DFT results

MACE-MPA-0 (machine-learned potential) predicts that Ba1 Li2 O4 Zr1 [I-42m] has a bulk modulus of 64 GPa.

DFT (PBEsol) predicts that Ag1 B2 Cu1 S4 [I-4] has a bulk modulus of 115 GPa.

DFT (PBEsol) gives IrPd3In4 [P4/mmm] a bulk modulus of 152 GPa.

PET-OMAD-S (machine-learned potential) predicts that Au2 In2 Sb1 Sn1 [R3m] has a bulk modulus of 69 GPa.

DFT (PBEsol) predicts that Hf4 P1 Si1 [I422] has a bulk modulus of 155 GPa.

DFT (PBEsol) predicts that BaEu5Ca2Mg4 [I4/mmm] has a bulk modulus of 20 GPa.

DFT (PBEsol) predicts that ordered Mg2Sn0.5Si0.5O4 [F-43m] has a bulk modulus of 158 GPa.

PET-OMat-S (machine-learned potential) gives Al1 Ga1 Ni1 Ru1 [Pmmm] a bulk modulus of 178 GPa.

DFT (PBEsol) gives Ru5 Si4 W1 [P4/mmm] a bulk modulus of 290 GPa.

r2SCAN meta-GGA predicts that B2 Ni1 Y1 [Amm2] has a bulk modulus of 135 GPa.

HSE06 hybrid DFT gives Ag1 Ga3 Rh2 [P4/mmm] (remark: doubtful: it relaxed to a cell whose proportions differ from the given one's by over 8%) a bulk modulus of 126 GPa.

PET-OMat-S (machine-learned potential) gives Sc2Sn [P63/mmc] a bulk modulus of 69 GPa.

PET-OMAD-S (machine-learned potential) gives ordered ZnSe0.8Te0.2 [R3m] a bulk modulus of 58 GPa.

DFT (PBEsol) gives CrSn2 [I4/mmm] a bulk modulus of 115 GPa.

SG4 gives Ba1 Ir1 Rh1 Sn2 [I-4m2] a bulk modulus of 80 GPa.

SOGGA gives Al1 B1 Ga2 N4 [P-42m] a bulk modulus of 229 GPa.

DFT (PBEsol) gives Ca1 O6 Pb1 S1 [P312] a bulk modulus of 105 GPa.

DFT-LDA predicts that Mg1 O1 Y3 [Pm-3m] has a bulk modulus of 80 GPa.

r2SCAN meta-GGA predicts that H4 K4 S3 Te1 [P1] has a bulk modulus of 16 GPa.

PET-MAD-S 1.6 (machine-learned potential) gives Mo1 Sn1 Zr6 [Pm-3] a bulk modulus of 99 GPa.

r2SCAN meta-GGA predicts that strontium oxide [P63/mmc] has a bulk modulus of 75 GPa. Measurements on SrO (Fm-3m) find a bulk modulus of 90.6 GPa (isothermal, powder XRD compression).

SevenNet-l3i5 (machine-learned potential) predicts that ordered CsLaZn0.5Cd0.5Te3 [Amm2] has a bulk modulus of 14 GPa.

DFT (PBEsol) gives In1 Li2 O4 Rh1 [P2/m] a bulk modulus of 112 GPa.

PET-OMAD-S (machine-learned potential) gives TaCuAl2 [P4/mmm] a bulk modulus of 144 GPa.

MACE-MPA-0 (machine-learned potential) gives Au2 Cu2 In1 Sn1 [I4mm] a bulk modulus of 80 GPa.

DFT (PBEsol) predicts that B1 Mg1 [R-3m] has a bulk modulus of 94 GPa.

HSE03 gives Lu1 Se4 Ta1 [P2/c] a bulk modulus of 67 GPa.

PET-OMat-S (machine-learned potential) predicts that Ca3Mg2Cu2As4 [P-3m1] has a bulk modulus of 56 GPa.

HSE06 hybrid DFT predicts that In1 Ni4 Y1 [F-43m] has a bulk modulus of 141 GPa.

SevenNet-0 (machine-learned potential) predicts that Ba1 O6 Sr1 Te1 Zn1 [F-43m] has a bulk modulus of 115 GPa.

PET-MAD-S 1.6 (machine-learned potential) gives Au1 Cu2 Se4 V1 [P-42m] a bulk modulus of 36 GPa.

DFT (PBEsol) gives ordered In0.5Ga1.5NAs [P3m1] a bulk modulus of 88 GPa.